Calculated properties

1. Ti<sub>3</sub>MoIr<sub>2</sub> (space group P-3m1): MACE-MPA-0 (machine-learned potential) polycrystalline shear modulus in the Voigt-Reuss-Hill approximation 86.69 GPa, E<sub>VRH</sub> 230.1 GPa, stiffness matrix element C11 323.0 GPa, stiffness matrix element C12 167.4 GPa, stiffness matrix element C13 164.4 GPa, stiffness matrix element C33 356.9 GPa
2. Cd4Te3S (space group Pm-3m): PET-OMat-S (machine-learned potential) longitudinal sound speed in the polycrystalline material 3.474 km s⁻¹, polycrystalline transverse sound velocity 1.867 km s⁻¹, Debye temperature derived from elastic moduli 206.8 K